{"formula": "Be3Fe", "sg": "P4/mmm", "xc": "DFT (PBEsol)", "remark": "not the ground state", "atomic volume [Å3/atom]": 8.2}
{"formula": "ordered Cs0.5Rb0.5ZnBi", "sg": "P4mm", "xc": "hybrid DFT (HSE06)", "atomic volume [Å3/atom]": 35.3}